[PBEsol ΔSCF on r²SCAN+rVV10 geometries] clean (100)-oriented TiN surface, N atom (bonded to H, C and N; donating an H bond to N) of intact adsorbed 1,2,4-triazole, coverage 0.86 per nm² (remark: not checked against measurements): core-level N 1s binding-energy shift (relative to N bonded to H, C and N in gaseous triazole, after adding the adsorbate-free surface's work function) = -3.03 eV
[optB88-vdW//rev-vdW-DF2] the reaction MoHCp(CO)* → MoCp(CO)* + H* on Mo(110) (remark: this method puts whole depositions too far uphill; close to its periodic image, so may depend on the cell's size): reaction energy with each species adsorbed separately = 0.27 eV
[r2SCAN meta-GGA] amorphous In-Ga-O with In:Ga = 3:1, O atom (bonded to 2 In and 1 Ga; 3.82 Å from the defect) at an O vacancy holding one H (charge +1; as H on metal; the missing O was bonded to 4 In; nearest metals In at 2.0 Å, In at 2.4 Å, In at 2.5 Å, In at 2.6 Å and In at 3.2 Å) (remark: not checked against measurements; a learned potential made the glass; without the cell's charged background, about 0.2 eV higher per unit of positive charge; with the core hole its sign may differ): initial-state ΔBE(O 1s) vs. the O mean in the defect-free film = 0.33 eV, defect-induced initial-state shift in the O 1s binding energy of the same atom = -0.01 eV
[LC-ωPBE-D3(BJ)/SMD//B3LYP-D4 with no outer waters] the aqueous equilibrium [TeO(OH)5]⁻ + H4SiO4 ⇌ [TeO(H3SiO4)(OH)4]⁻ + H2O, ligand, in any protonation state: silicate (remark: not checked against measurements, and ωB97M-V/SMD's mean absolute error on binding constants is 8.1 log units): log K at 25 °C = 3.3
[r²SCAN+rVV10] O-deficient orthorhombic Pca2_1 HfO₂ with uncompensated vacancies on 3.12% of the O sites, (001) film at 0% biaxial strain, Hf32O62 cell, uniform polarization reversal with oxygen crossing the cation planes, through Pbcm (remark: this method missed its lab check; real films switch at far lower fields): theoretical intrinsic coercivity from the steepest slope of the polarization-reversal path, forward = 16.2 MV/cm, intrinsic coercive field from max. dE/dP along the path, backward switching = 16.2 MV/cm
[optB88-vdW//r²SCAN+rVV10] amorphous WO₃ slab with a surface OH density of 4.1 per nm², modeling the native oxide on tungsten, MoO2Br2 adsorbed, 1.46 nm² cell (remark: not checked against measurements; one patch of a glass that a learned potential made): molecular ΔE_ads (negative for binding) = -0.83 eV
[r²SCAN with HSE06 band edges] zinc-blende AlAs in F-43m, interstitial C, in the growth that favours it most, with chemical potentials relative to the elements of 0 eV for C (remark: a lower state may be missing; not checked against measurements): formation energy at the VBM for charge state +2 = 3.88 eV, formation energy at the VBM for charge state +1 = 3.86 eV, formation energy at the VBM for charge state 0 = 4.45 eV, formation energy at the VBM for charge state -1 = 6.00 eV, formation energy at the VBM for charge state -2 = 7.75 eV, defect formation enthalpy with the Fermi energy at midgap = 4.45 eV
[rev-vdW-DF2] decomposition of chemisorbed or physisorbed CH₃I to surface-bound CH₃ and I on Al/Ir-terminated IrAl(110): C-I separation at the saddle point for the dissociating bond = 2.89 Å, rigid-slab imaginary frequency at the first-order saddle point, given as a positive number = 304 cm-1, net Bader charge of the adsorbate at the transition state = -0.15 e, zero-point energy correction to the forward activation energy = -0.08 eV